Computed values

At the r2SCAN level, cobalt on a copper site at a coherent twin boundary (CTB) on (111) in copper (Cu) (#225) (remark: this method missed its lab check; an electronic state is unsure) shows a Δγ per 1% of sites (dilute random solution estimate) of 3.4 mJ/m².
At the r2SCAN level, molybdenum on a ruthenium site at an I2-type (0001) stacking fault in ruthenium (Ru) (#194) (remark: this method missed its lab check) shows a Δγ per 1% of sites (dilute random solution estimate) of -3.3 mJ/m².
According to r2SCAN, Os_Rh at the (111) intrinsic stacking fault in rhodium (Rh) (#225) (remark: this method missed its lab check) has a Δγ per 1% of sites (dilute random solution estimate) of -6.0 mJ/m².
According to r2SCAN, silver on a platinum site at a coherent twin boundary (CTB) on (111) in platinum (Pt) (#225) (remark: this method missed its lab check) has a Δγ per 1% of sites (dilute random solution estimate) of -2.1 mJ/m².